Computed values

α-cristobalite SiO2(101) with 4.9 single silanols per nm², C atom (in C6H17HfN2O; bonded to 3 H and C; one of 2 alike) of the adsorbed product of the step O-Hf(NEtMe)3* + H2O → O-Hf(NEtMe)2(OH)* + HNEtMe (earlier: Hf(NEtMe)4 binds at O-H and loses NEtMe as HNEtMe), coverage 0.61 per nm² / r²SCAN+rVV10 (remark: the product may have lower forms) / bonded C–H distance 1.09 angstrom / C–C bond length 1.53 angstrom / Δz above the uppermost heavy atom of the adsorbate-free surface 1.7 angstrom